{"compound": "Na2Ga2S3Se", "space_group": "C2", "method": "GGA-PBEsol", "hole eff. mass (directional harmonic avg.) [m_e]": 0.576, "GH [GPa]": 10.60, "E_VRH [GPa]": 28.80, "νH": 0.358, "polycrystalline longitudinal elastic wave velocity vl [km s⁻¹]": 3.869}
{"compound": "Cd3Be2S4Te", "space_group": "R3m", "method": "r²SCAN", "hole eff. mass (directional harmonic avg.) [m_e]": 0.398}
{"compound": "K2AcLaSe4", "space_group": "P2/m", "method": "r²SCAN", "hole eff. mass (directional harmonic avg.) [m_e]": 0.669}
{"compound": "PbCa₂Br₆", "space_group": "C2/m", "method": "r²SCAN+D3(BJ)", "remark": "doubtful", "hole eff. mass (directional harmonic avg.) [m_e]": 1.503}
{"compound": "BiRb₂OF₅", "space_group": "I4mm", "method": "LDA", "remark": "doubtful", "hole eff. mass (directional harmonic avg.) [m_e]": 2.512}
{"compound": "Mg₄S₃Te", "space_group": "R3m", "method": "LDA+U", "hole eff. mass (directional harmonic avg.) [m_e]": 0.431}
{"compound": "LiKO", "space_group": "P4/nmm", "method": "r²SCAN", "remark": "doubtful", "hole eff. mass (directional harmonic avg.) [m_e]": 2.070}
{"compound": "GaAcBaO₄", "space_group": "I4mm", "method": "r²SCAN+D3(BJ)", "hole eff. mass (directional harmonic avg.) [m_e]": 1.264}
{"compound": "Y₂Si₂Se₇", "space_group": "C2/m", "method": "BEEF-vdW", "hole eff. mass (directional harmonic avg.) [m_e]": 0.542}
{"compound": "Nb₂TaLiO₈", "space_group": "Cm", "method": "GGA-PBEsol", "remark": "doubtful", "hole eff. mass (directional harmonic avg.) [m_e]": 3.635}
{"compound": "Al₂ScYN₄", "space_group": "P2/m", "method": "r²SCAN", "hole eff. mass (directional harmonic avg.) [m_e]": 0.472}
{"compound": "Cd₅S₄Se", "space_group": "I4̄", "method": "GGA-PBEsol", "hole eff. mass (directional harmonic avg.) [m_e]": 0.243, "GH [GPa]": 17.17, "E_VRH [GPa]": 46.97, "c11 [GPa]": 77.83, "c12 [GPa]": 47.28}
{"compound": "AgSrSCl", "space_group": "P4/nmm", "method": "r²SCAN", "hole eff. mass (directional harmonic avg.) [m_e]": 0.974}
{"compound": "Cd₃Pb₂S₃Te₂", "space_group": "R3m", "method": "r²SCAN", "remark": "doubtful: the gap is so narrow that the bands may be inverted", "hole eff. mass (directional harmonic avg.) [m_e]": 0.333}
{"compound": "Sr₂OPo", "space_group": "P4/nmm", "method": "r²SCAN+D3(BJ)", "hole eff. mass (directional harmonic avg.) [m_e]": 0.622}
{"compound": "MgSr₂Se₃", "space_group": "Immm", "method": "r²SCAN", "hole eff. mass (directional harmonic avg.) [m_e]": 0.478, "median optical transition energy [eV]": 6.268}